Simulation summary

cubic La4AuAl12 [Im-3m], 197Au Mössbauer parameters by r2SCAN meta-GGA → quadrupole splitting (Au) 0.00 mm/s
cubic AgAuSb [F-43m], 197Au Mössbauer parameters by r2SCAN meta-GGA → quadrupole splitting (Au) 0.00 mm/s
cubic ScAuGe [F-43m], 197Au Mössbauer parameters by r2SCAN meta-GGA → quadrupole splitting (Au) 0.00 mm/s
cubic Ti6Au2ON [Fm-3m], 197Au Mössbauer parameters by r2SCAN meta-GGA → quadrupole splitting (Au) 0.00 mm/s
cubic MgNi4Au [F-43m], 197Au Mössbauer parameters by r2SCAN meta-GGA → quadrupole splitting (Au) 0.00 mm/s
cubic SrCaAuBi [F-43m], 197Au Mössbauer parameters by r2SCAN+rVV10 → quadrupole splitting (Au) 0.00 mm/s
cubic Ni4PdAu [F-43m], 197Au Mössbauer parameters by r2SCAN meta-GGA → quadrupole splitting (Au) 0.00 mm/s
YMgPdAu [F-43m], 197Au Mössbauer spectrum by r2SCAN meta-GGA → quadrupole splitting (Au) 0.00 mm/s
cubic Ni2Au [Fd-3m], 197Au Mössbauer parameters by r2SCAN meta-GGA → quadrupole splitting (Au) 0.00 mm/s
cubic ErNi4Au [F-43m], 197Au Mössbauer parameters by r2SCAN meta-GGA → quadrupole splitting (Au) 0.00 mm/s
cubic Ba2IrAuZn6 [Fm-3m], 197Au Mössbauer parameters by r2SCAN meta-GGA → quadrupole splitting (Au) 0.00 mm/s
cubic MgPtAuZn [F-43m], 197Au Mössbauer parameters by r2SCAN meta-GGA → quadrupole splitting (Au) 0.00 mm/s
cubic MgZrCuAu [F-43m], 197Au Mössbauer parameters by r2SCAN meta-GGA → quadrupole splitting (Au) 0.00 mm/s
cubic YPdAuSn [F-43m], 197Au Mössbauer parameters by r2SCAN meta-GGA → quadrupole splitting (Au) 0.00 mm/s
ScPdAuGa [F-43m], 197Au Mössbauer spectrum by r2SCAN meta-GGA → quadrupole splitting (Au) 0.00 mm/s
cubic Ba2AuBi [Fm-3m], 197Au Mössbauer parameters by r2SCAN+rVV10 → quadrupole splitting (Au) 0.00 mm/s